Computed values

When one iodine atom captured by a single vacancy in tungsten [Im-3m, cubic] (I adjacent to 14 W) is calculated with DFT (r2SCAN) (remark: not checked against measurements; the small cell strains the interstitial, raising its energy), the interstitial I–vacancy binding energy without zero-point correction (positive = attractive) is 13.03 eV and the vacancy trapping energy of interstitial iodine with zero-point correction (positive when trapping is favorable) is 13.05 eV.